Computed values

Q: What does r2SCAN on HSE06 geometries give for the silver interstitial in alpha-quartz silica (charge 0, spin 1/2, about C2 symmetry, nucleus: O with 2 Si at 1.60 to 1.63 Å, 3.68 Å from the atom with the most spin, mean of 2 alike) (remark: this charge is never the stable one)?
A: The quadrupole coupling eQVzz/h of ¹⁷O is -5.10 MHz and the net spin on the atom (in its Voronoi cell) is 0.010 electrons.

Q: What does r2SCAN on HSE06 geometries give for the cobalt interstitial in monoclinic hafnium oxide (charge 0, spin 1/2, about C1 symmetry, nucleus: O with 1 Co at 1.98 Å and 4 Hf at 2.17 to 2.32 Å, 1.98 Å from the atom with the most spin)?
A: The quadrupole coupling eQVzz/h of ¹⁷O is -2.64 MHz and the net spin on the atom (in its Voronoi cell) is -0.007 electrons.

Task: estimate the DD-PBE0 on HSE06 geometries result for a defect pair of the aluminum vacancy and a carbon-on-aluminum substitution in α-alumina in #167 (charge +1, spin 3/2, about C1 symmetry, nucleus: O with 4 Al at 1.85 to 2.07 Å, 2.44 Å from the atom with the most spin) (remark: a state with opposed spins is lower; the ground state is unsure; the sign means little, as η is near 1).
Answer: quadrupole coupling eQVzz/h of ¹⁷O 0.79 MHz